Calculated properties

With r²SCAN+rVV10, we obtain for rhombohedral Sb$_2$Te$_3$ (space group R$\bar{3}$m) (remark: doubtful: it includes the strain energy of another functional's geometry) an E$_{form}$ of -0.13 eV/atom. Experimentally, it has a formation enthalpy of -57 kJ/mol (trigonal).
With PBE, we obtain for cubic SiCu$_3$ (space group Pm$\bar{3}$m) an E$_{form}$ of -0.04 eV/atom. As measured, SiCu3 (phase not stated) has a formation enthalpy of -13.6 kJ/mol.
Calculations on rhombohedral Cd$_2$AsI (space group R3m) with PBEsol yield an E$_{form}$ of -0.26 eV/atom.
With PBE+D3(BJ), we obtain for TaPI (space group P3m1) an E$_{form}$ of -0.36 eV/atom.
Calculations on monoclinic SnGeSi$_2$O$_8$ (space group Pm) with PBE (remark: doubtful: it includes the strain energy of another functional's geometry) yield an E$_{form}$ of -1.88 eV/atom.
With r²SCAN+rVV10, we obtain for monoclinic ZnHgPb$_2$S$_4$ (space group Cm) (remark: doubtful: it includes the strain energy of another functional's geometry) an E$_{form}$ of -0.58 eV/atom.
Calculations on Ge2V3C3Sn2 (space group P3m1) with MACE-MPA-0 (machine-learned potential) yield an E$_{form}$ of 0.51 eV/atom.
Calculations on monoclinic FeMnBa$_2$F$_8$ (space group P2$_1$/m) with PBE+U yield an E$_{form}$ of -3.47 eV/atom.
With PBEsol, we obtain for Ba2CeMoSe6 (space group P4/mmm, No. 123) an E$_{form}$ of -1.19 eV/atom.
Calculations on cubic OsCo$_4$N$_4$ (space group P$\bar{4}$3m) with PBEsol yield an E$_{form}$ of 0.27 eV/atom.
With PW91, we obtain for monoclinic Ni$_3$Pd$_2$ (space group C2/m) (spins ferromagnetic) (remark: doubtful: it includes the strain energy of another functional's geometry) an E$_{form}$ of 0.04 eV/atom.
With PET-OMat-S (machine-learned potential), we obtain for Fe6PdSn4 (space group R-3m) an E$_{form}$ of 0.06 eV/atom.
Calculations on monoclinic SiP$_2$O$_7$ (space group P2$_1$/c) with PBE+D3(BJ) yield an E$_{form}$ of -2.11 eV/atom.
Calculations on BiNbTe4 (space group Pmn21, No. 31) with LDA (remark: doubtful: it includes the strain energy of another functional's geometry) yield an E$_{form}$ of -0.20 eV/atom.
With MACE-MPA-0 (machine-learned potential), we obtain for K2HgSnI6 (space group P4/mmm) an E$_{form}$ of -0.91 eV/atom.
Calculations on trigonal HgPb$_2$Se$_3$ (space group P$\bar{3}$m1) with SCAN (remark: doubtful: it includes the strain energy of another functional's geometry) yield an E$_{form}$ of -0.15 eV/atom.